Simulation summary

At the DFT (r2SCAN) level, Ca2MgPd in P4/mmm, no. 123 shows a ρλ along the worst axis of 13.7 ×10⁻¹⁶ Ω m².
According to DFT (r2SCAN), Mn3Ru in Immm, no. 71 has a ρλ along the worst axis of 45.9 ×10⁻¹⁶ Ω m².
According to DFT (r2SCAN), PdPt8B5 in C2/m, no. 12 has a ρλ along the worst axis of 28.2 ×10⁻¹⁶ Ω m².
According to DFT (r2SCAN), Dy2Ni12As7 in P-6, no. 174 has a ρλ along the worst axis of 51.3 ×10⁻¹⁶ Ω m².
At the DFT (r2SCAN) level, In8Ga6Sn in R-3, no. 148 shows a ρλ along the worst axis of 14.3 ×10⁻¹⁶ Ω m².
At the DFT (r2SCAN) level, Hf4CoRu3 in Pmmm, no. 47 shows a ρλ along the worst axis of 18.6 ×10⁻¹⁶ Ω m² and a spin polarisation of the current of 9 %.
According to DFT (r2SCAN), Sr2Pt4CuAl3 in P-4m2, no. 115 has a ρλ along the worst axis of 29.9 ×10⁻¹⁶ Ω m².
According to DFT (r2SCAN), Sc10Ge3Te3 in P-62m has a ρλ along the worst axis of 41.3 ×10⁻¹⁶ Ω m² and a spin polarisation of the current of 57 %.
At the DFT (r2SCAN) level, Ca2Au3Ge2 in C2/m, no. 12 shows a ρλ along the worst axis of 37.1 ×10⁻¹⁶ Ω m².
At the DFT (r2SCAN) level, MgAg14Sb in Amm2 shows a ρλ along the worst axis of 20.4 ×10⁻¹⁶ Ω m².
At the DFT (r2SCAN) level, Y3Cu4Ge2Si2 in Immm, no. 71 shows a ρλ along the worst axis of 53.0 ×10⁻¹⁶ Ω m².
At the DFT (r2SCAN) level, Ca2Pt3InAl4 in P-4m2 shows a ρλ along the worst axis of 27.2 ×10⁻¹⁶ Ω m².
According to DFT (r2SCAN), SrMnN3 in Cmcm has a ρλ along the worst axis of 239 ×10⁻¹⁶ Ω m².
At the DFT (r2SCAN) level, Sc2Pt3Al in R-3m shows a ρλ along the worst axis of 23.8 ×10⁻¹⁶ Ω m².
At the DFT (r2SCAN) level, SrCu2Zn4 in I4/mmm, no. 139 shows a ρλ along the worst axis of 14.0 ×10⁻¹⁶ Ω m².
According to DFT (r2SCAN), NiTiS2 in Pnma has a ρλ along the worst axis of 638 ×10⁻¹⁶ Ω m².
According to DFT (r2SCAN), Sr3Zn2Sn3 in Cmcm, no. 63 has a ρλ along the worst axis of 261 ×10⁻¹⁶ Ω m².
At the DFT (r2SCAN) level, Y6AsN2S2 in C2/m, no. 12 shows a ρλ along the worst axis of 32.4 ×10⁻¹⁶ Ω m².
At the DFT (r2SCAN) level, Pd4AgB in Immm, no. 71 shows a ρλ along the worst axis of 17.5 ×10⁻¹⁶ Ω m².
At the DFT (r2SCAN) level, Ba4Ag3Sn in Pmm2, no. 25 shows a ρλ along the worst axis of 77.7 ×10⁻¹⁶ Ω m².
At the DFT (r2SCAN) level, Hf2Pd6Au in C2/m, no. 12 shows a ρλ along the worst axis of 17.6 ×10⁻¹⁶ Ω m².
At the DFT (r2SCAN) level, GdRu2P2 in I4/mmm shows a ρλ along the worst axis of 24.0 ×10⁻¹⁶ Ω m².
According to DFT (r2SCAN), Ti2Ta2C3 in C2/m, no. 12 has a ρλ along the worst axis of 26.9 ×10⁻¹⁶ Ω m².
According to DFT (r2SCAN), Ca2Pd5Ga5 in Pmmm, no. 47 has a ρλ along the worst axis of 20.2 ×10⁻¹⁶ Ω m².